DFT results

## amorphous In-Ga mixed oxide with a molar In-to-Ga ratio of 1:5, Ga atom (bonded to 4 O; to 5 O without the defect; 2.05 Å from the defect) at an O vacancy (charge +2; the missing O was bonded to 1 In and 2 Ga; nearest metals Ga at 2.1 Å, Ga at 2.4 Å, In at 2.5 Å, Ga at 3.6 Å and Ga at 3.6 Å)
DFT-r2SCAN results
remark: such values missed their lab check; a learned potential made the glass; includes a lasting rearrangement of the glass
gallium-71 quadrupolar coupling C_Q: -8.8 MHz
quadrupole asymmetry parameter η: 0.55